Computed values

When Ca3InNi8 (R3m, rhombohedral) is calculated with PBEsol, the ΔH_f is -0.20 eV per atom.
We ran WC on Al2As3In (Cm, monoclinic) (Imm2 ordered phase) (remark: doubtful: it includes the strain energy of another functional's geometry) and found that its total-energy difference E − E(ordered Cc) is 2.400 meV/atom.